| formula | theory | Ev(YF₃) - Ev(InGaSb₂) [eV] | Ec(YF₃) - Ec(InGaSb₂) [eV] |
|---|---|---|---|
| film of yttrium fluoride (010) on InGaSb₂(100) [zincblende (110)] | r²SCAN+rVV10 with HSE06 band edges | -6.45 | 3.75 |